DFT results

| Formula | Space group | Case | Functional | Result |
|---|---|---|---|---|
| Ni4GeSi3 | R3 | - | PBE | a-axis length 6.436 Å; cell parameter along the c axis 8.015 Å; ρ 6.787 g/cm^3; nearest-neighbor distance averaged over all atoms 2.385 Å; shortest Ni–X distance (X in the first shell) 2.363 Å; longest Ni bond length in the first coordination shell 2.889 Å |
| BaY2Zr | P-6m2, No. 187 | +0.5% axial strain in the [1-100] direction | PBEsol | a-axis length 3.542 Å; cell parameter along the c axis 11.80 Å; ρ 5.285 g/cm^3; nearest-neighbor distance averaged over all atoms 3.323 Å; shortest Ba–X distance (X in the first shell) 3.522 Å; longest Ba bond length in the first coordination shell 3.930 Å |
| Co5Cu | P-62m, No. 189 | +3.6% axial strain in the [1-100] direction | PBEsol | a-axis length 4.364 Å; cell parameter along the c axis 3.974 Å; ρ 9.314 g/cm^3; nearest-neighbor distance averaged over all atoms 2.445 Å; shortest Cu–X distance (X in the first shell) 2.458 Å; longest Cu bond length in the first coordination shell 2.547 Å |
| ordered Hf0.25Ti0.75O2 | C2/m, No. 12 | -1.5% axial strain in the [010] direction | PBEsol | a-axis length 9.313 Å; b-axis length 5.938 Å; cell parameter along the c axis 4.679 Å; ρ 5.777 g/cm^3; nearest-neighbor distance averaged over all atoms 1.948 Å; shortest Hf–X distance (X in the first shell) 2.045 Å |
| OsGe | P213, No. 198 | under biaxial strain of +0.8% in the (111) plane | PBEsol | a-axis length 4.901 Å; ρ 14.83 g/cm^3; nearest-neighbor distance averaged over all atoms 2.441 Å; shortest Os–X distance (X in the first shell) 2.429 Å; longest Os bond length in the first coordination shell 2.490 Å; out-of-plane strain normal to (111) -0.470 % |
| PtCo2Al6 | P4/mmm, No. 123 | under an applied pressure of 8 GPa | PBE | a-axis length 4.104 Å; cell parameter along the c axis 8.028 Å; ρ 5.832 g/cm^3; nearest-neighbor distance averaged over all atoms 2.428 Å; shortest Al–X distance (X in the first shell) 2.415 Å; longest Al bond length in the first coordination shell 2.902 Å |
| BaLiTeF | P4/nmm, No. 129 | under biaxial strain of -1.6% in the (110) plane | PBEsol | a-axis length 4.462 Å; cell parameter along the c axis 9.462 Å; ρ 5.130 g/cm^3; nearest-neighbor distance averaged over all atoms 2.697 Å; shortest Ba–X distance (X in the first shell) 2.638 Å; longest Ba bond length in the first coordination shell 2.638 Å |
| ordered Ta0.25Nb0.75Bi | Pmm2, No. 25 | under an applied pressure of 1.5 GPa | PBE | a-axis length 3.830 Å; b-axis length 3.840 Å; cell parameter along the c axis 12.45 Å; ρ 11.75 g/cm^3; nearest-neighbor distance averaged over all atoms 2.873 Å; shortest Ta–X distance (X in the first shell) 2.873 Å |
| Sc2LuAlO6 | P-6m2, No. 187 | -1.5% axial strain in the [0001] direction | PBEsol | a-axis length 3.436 Å; cell parameter along the c axis 11.56 Å; ρ 5.451 g/cm^3; nearest-neighbor distance averaged over all atoms 2.002 Å; shortest Al–X distance (X in the first shell) 1.787 Å; longest Al bond length in the first coordination shell 1.984 Å |
| CuCdGa4Bi4 | C222, No. 21 | under an applied pressure of 4.5 GPa | PBEsol | a-axis length 6.426 Å; b-axis length 11.84 Å; cell parameter along the c axis 6.001 Å; ρ 9.389 g/cm^3; nearest-neighbor distance averaged over all atoms 2.707 Å; mean distance d_avg of the 8 nearest atoms from the Cu site 2.720 Å |
| ordered FeS0.5Se0.5 | - | two-dimensional (2D) nanosheet, +1.5% uniaxial strain along the shortest lattice vector | PBEsol | a-axis length 3.669 Å; b-axis length 7.125 Å; nearest-neighbor distance averaged over all atoms 2.170 Å; thickness t measured between outermost atomic centres 2.780 Å; longest Fe bond length in the first coordination shell 2.581 Å; in-plane transverse strain -0.723 % |
| Au2AgSn | Amm2, No. 38 | +4.5% axial strain in the [001] direction | PBEsol | a-axis length 4.690 Å; b-axis length 5.807 Å; cell parameter along the c axis 10.89 Å; ρ 13.89 g/cm^3; nearest-neighbor distance averaged over all atoms 2.893 Å; shortest Au–X distance (X in the first shell) 2.884 Å |